When Pd substituting for Cu (next to 5 Al, 2 Cu and 3 Pt) in Pt2Cu3Al4 (space group P2/m) (1 in 12) is calculated with HISS, the density of states within about 0.4 eV of the Fermi energy is 0.274 states/eV per atom.
When a neutral Mg vacancy in RbMgCl3 (space group P63/mmc) (40-atom cell) is calculated with DFT-PBEsol (remark: doubtful: the moment doesn't fit the electron count, so bands are partly filled on this k-mesh), the calculated largest energy gap near the Fermi level is 4.796 eV and the calculated E_LUMO − E_HOMO is 0.000 eV.
When Mn substituting for Fe in FeCo5 (space group P-62m) (1 in 6) is calculated with DFT-PBEsol (remark: doubtful), the substitutional energy is -0.23 eV.
We ran DFT (LDA) on a neutral missing Ca atom in HgCa2Br6 (space group C2/m) (27-atom cell) and found that its net magnetic moment of the simulation cell (spin only) is 2 Bohr magnetons and its maximum local spin moment is 0.300 Bohr magnetons.
We ran DFT-r2SCAN on face-centered cubic Ag(311) surface (12.2 Å film) and found that its WF is 4.18 eV. As measured, Ag (Fm-3m) has a work function of 4.3 eV (bulk).
We ran DFT-PBEsol on PtCoIr2(110) surface (space group P4mm) (7.6 Å film) and found that its WF is 5.47 eV.
When MoNbSi(001) surface (space group Pnma) (16.1 Å film) is calculated with PET-MAD-S 1.6 (machine-learned potential), the surface energy is 2.72 J/m².
We ran DFT-r2SCAN on Pb3MgTe2SSe (space group P1) (remark: doubtful: it includes the strain energy of another functional's geometry) and found that its ΔE_mix vs. Cm MgPb3S3Se and Cm MgPb3Te3Se is 27.43 meV per atom.
We ran DFT-PBEsol on PtFe8 (space group I4/mmm) and found that its density of states within about 0.2 eV of the Fermi energy is 0.883 states/eV per atom, its spin polarisation in the vicinity of the Fermi level is 12.32 %, its Hill-averaged shear modulus GH is 86.49 GPa, its Hill-averaged Young's modulus is 224.2 GPa, its elastic constant C11 is 254.7 GPa and its elastic constant C12 is 147.1 GPa.
We ran DFT-PBEsol on a neutral missing N atom in ZnLi4N2 (space group R-3m) (28-atom cell) (remark: doubtful) and found that its net magnetic moment of the simulation cell (spin only) is 0.145 Bohr magnetons and its maximum local spin moment is 0.007 Bohr magnetons.
When a Ge-for-Mg substitution in karrooite (Ti2MgO5) (1 in 6) is calculated with r2SCAN+D3(BJ)-ATM, the substitutional energy is 5.41 eV.
We ran r2SCAN+SOC on Mo2Nb3 (space group I4/mmm) and found that its density of states within about 0.4 eV of the Fermi energy is 0.800 states/eV per atom.
We ran DFT-r2SCAN on Mg2SSe(110) surface (space group I-42d) (12.3 Å film) and found that its ionization potential (IP) is 6.49 eV.
We ran PET-OMat-S (machine-learned potential) on the (110) surface of CoPd2Al3 (space group P4/mmm) (8.2 Å film) and found that its surface energy is 1.41 J/m².
When a neutral S-on-Sn antisite in VSn3S8 (space group R-3m) (24-atom cell) is calculated with PBEsol+DMFT, the largest local d moment surviving at long times in the paramagnet is 1.962 Bohr magnetons and the max. instantaneous d moment is 2.344 Bohr magnetons.
When the (101) surface of Hf5NbFe4 (space group P4/mmm) (9.2 Å film) is calculated with DFT-PBEsol (remark: doubtful: the cells may be in different spin or electronic states, so their differences needn't come from the stated change), the minimum atomic pair distance r_min is 2.494 Å.
We ran DFT-PBEsol on ZnMoZrHf(110) surface (space group F-43m) (4.7 Å film) and found that its density of states within about 0.2 eV of the Fermi energy is 1.344 states/eV per atom.
We ran DFT-HSE06 on a (001) film of TiSc4Sb5 (about 14 Å thick ({100} on the underlying cubic axes), with Y for the outermost Sc) and found that its WF is 3.94 eV.
We ran DFT-PBEsol on a neutral missing Zr atom (4-fold site) in Zr4SiC2 (space group P21/m) (28-atom cell) and found that its density of states within about 0.4 eV of the Fermi energy is 0.527 states/eV per atom.
We ran BLYP on a (001) film of AgCl (about 8 Å thick) and found that its ionization potential (IP) is 5.18 eV.
We ran DFT-PBEsol on a Pb-for-Ge substitution in GeSe2 (space group I-42d) (1 in 10) and found that its substitutional energy is 0.77 eV.
When Cd5MgS4Te2 (space group Cm) is calculated with M06-2X, the calculated largest energy gap near the Fermi level is 4.045 eV and the calculated E_LUMO − E_HOMO is 4.045 eV.
We ran DFT-PBEsol on a neutral missing In atom (site 2 of 5) in In2PAs (space group Pmm2) (32-atom cell) (remark: doubtful: the moment doesn't fit the electron count, so bands are partly filled on this k-mesh) and found that its net magnetic moment of the simulation cell (spin only) is 1.219 Bohr magnetons and its maximum local spin moment is 0.110 Bohr magnetons.
We ran HISS on a Gd-for-Ba substitution in scheelite-type WBaO4 (space group I41/a) (1 in 4) and found that its calculated largest energy gap near the Fermi level is 4.382 eV, its calculated E_LUMO − E_HOMO is 0.989 eV, its net magnetic moment of the simulation cell (spin only) is 6 Bohr magnetons and its maximum local spin moment is 6.954 Bohr magnetons.
We ran PET-OMAD-S (machine-learned potential) on β-RbSiH3(110) surface (14.0 Å film) and found that its surface energy is 0.15 J/m².
We ran PET-OMAD-S (machine-learned potential) on V substituting for Ta (site 1 of 2) in TaNbAsP (space group Pc) (1 in 8) and found that its substitutional energy is 0.31 eV.
We ran DFT-PBEsol on RhNb(001) surface (space group Pmma) (9.6 Å film) and found that its density of states within about 0.2 eV of the Fermi energy is 1.048 states/eV per atom.
We ran DFT-r2SCAN on MoZrSeTe3 (space group P3m1) and found that its density of states within about 0.4 eV of the Fermi energy is 0.315 states/eV per atom.
We ran MACE-MPA-0 (machine-learned potential) on Fe2Ti5Ta (space group P-4m2) and found that its Hill-averaged shear modulus GH is 29.25 GPa, its Hill-averaged Young's modulus is 81.58 GPa, its largest normal-mode wavenumber at the simulation cell's Brillouin-zone center is 260.9 cm-1, its VRH Poisson's ratio is 0.395, its longitudinal sound velocity vl (polycrystalline) is 4.796 km/s and its vt (polycrystal) is 2.002 km/s.
We ran DFT-HSE06 on Ni substituting for Al in Ti3AlC2 (space group P63/mmc) (1 in 8) and found that its density of states within about 0.4 eV of the Fermi energy is 0.280 states/eV per atom.
We ran vdW-DF-cx on a neutral O interstitial defect in AgIrRu6 (space group P4/mmm) (32-atom cell, from the pure elements) (remark: doubtful: it includes the strain energy of another functional's geometry) and found that its formation energy is -0.39 eV.
We ran DFT-HSE06 on CrTi2NbN4 (space group P2/m) and found that its maximum local spin moment is 2.607 Bohr magnetons.